At the HSE06 level, a Se monovacancy (VSe) in rock-salt MgSe [Fm-3m, cubic] (remark: further charges may be stable) shows a transition level ε(2+/+) measured from the VBM of 1.87 eV, a transition level ε(2+/+) measured down from the CBM of 0.79 eV, a transition level ε(+/0) measured from the VBM of 2.12 eV and a transition level ε(+/0) measured down from the CBM of 0.53 eV.
According to HSE06, interstitial O (O_i) in monoclinic ZnSiO3 pyroxene has a transition level ε(+/0) measured from the VBM of 1.17 eV, a transition level ε(+/0) measured down from the CBM of 4.38 eV, a transition level ε(0/2-) measured from the VBM of 2.78 eV and a transition level ε(0/2-) measured down from the CBM of 2.77 eV.
According to DD-RSH-CAM, O vacancy in LaCuOS [P4/nmm] (remark: further charges may be stable) has a transition level ε(2+/+) measured from the VBM of 1.55 eV, a transition level ε(2+/+) measured down from the CBM of 1.99 eV, a transition level ε(+/0) measured from the VBM of 2.51 eV and a transition level ε(+/0) measured down from the CBM of 1.04 eV.
At the HSE06 level, F on S's site in Sc2Se2S [C2/m] shows a transition level ε(+/0) measured from the VBM of 1.52 eV and a transition level ε(+/0) measured down from the CBM of 0.01 eV.
According to DD-RSH-CAM, an O monovacancy (VO) in AgZnPO4 [P2_1, monoclinic] (site at 0.23 0.17 0.68, multiplicity 2, Wyckoff letter a) (remark: further charges may be stable) has a transition level ε(2+/0) measured from the VBM of 3.07 eV and a transition level ε(2+/0) measured down from the CBM of 3.11 eV.
According to r2SCAN+rVV10 with HSE06 band edges, an interstitial Na atom (Na_i) in 2H-WSe2 has a transition level ε(+/0) measured from the VBM of 1.45 eV and a transition level ε(+/0) measured down from the CBM of 0.06 eV.
At the r2SCAN+rVV10 with HSE06 band edges level, Na on the Pr site (NaPr) in NaPrTe2 [Fd-3m, cubic] (remark: further charges may be stable; 4f levels left out) shows a transition level ε(-/2-) measured from the VBM of 0.35 eV and a transition level ε(-/2-) measured down from the CBM of 1.27 eV.
According to r2SCAN+rVV10 with HSE06 band edges, substitutional Li on the Mg site (LiMg) in ordered Mg0.5Cd0.5Te [P-4m2, tetragonal] (remark: further charges may be stable) has a transition level ε(0/-) measured from the VBM of 0.41 eV and a transition level ε(0/-) measured down from the CBM of 1.96 eV.
At the r2SCAN level, a Si monovacancy (VSi) in alpha-quartz SiO2 [P3_221, trigonal] (remark: the host may rearrange around v_Si(-2); v_Si(-3) may not be converged) shows a transition level ε(2-/3-) measured from the VBM of 4.24 eV.
At the r2SCAN with HSE06 band edges level, substitutional Ca on the La site (CaLa) in hexagonal La2O3 [P-3m1, trigonal] (remark: further charges may be stable) shows a transition level ε(+/-) measured from the VBM of 1.01 eV and a transition level ε(+/-) measured down from the CBM of 4.28 eV.
At the DD-RSH-CAM level, substitutional Cu on the Mg site (CuMg) in kieserite (MgSO4·H2O) shows a transition level ε(+/0) measured from the VBM of 1.21 eV, a transition level ε(+/0) measured down from the CBM of 9.58 eV, a transition level ε(0/-) measured from the VBM of 7.59 eV and a transition level ε(0/-) measured down from the CBM of 3.20 eV.
At the HSE06 level, substitutional Ho on the Sr site (HoSr) in Sr2GaSiP [P2_1/m, monoclinic] (2e Wyckoff site, (x, y, z) = (0.23, 0.25, 0.96)) (remark: further charges may be stable; 4f levels left out) shows a transition level ε(+/0) measured from the VBM of 0.43 eV and a transition level ε(+/0) measured down from the CBM of 0.01 eV.
At the DD-RSH-CAM level, substitutional Ge on the P site (GeP) in BaP8 [P-1, triclinic] (Wyckoff site 2i, x = 0.1, y = 0.73, z = 0.96) shows a transition level ε(+/0) measured from the VBM of 0.28 eV, a transition level ε(+/0) measured down from the CBM of 1.18 eV, a transition level ε(0/-) measured from the VBM of 0.41 eV and a transition level ε(0/-) measured down from the CBM of 1.05 eV.
According to DD-RSH-CAM, Si on Al's site in BaAl4O7 [Pmn21] (site 4b at 0.12 0.68 0.48) has a transition level ε(+/-) measured from the VBM of 7.48 eV and a transition level ε(+/-) measured down from the CBM of 0.90 eV.
According to HSE06, substitutional P on the S site (PS) in P-phase Cu2MoS4 has a transition level ε(0/-) measured from the VBM of 1.09 eV and a transition level ε(0/-) measured down from the CBM of 0.74 eV.
At the DD-RSH-CAM level, substitutional Si on the O site (SiO) in tetragonal ZrO2 (remark: further charges may be stable) shows a transition level ε(4+/2-) measured from the VBM of 5.13 eV and a transition level ε(4+/2-) measured down from the CBM of 1.52 eV.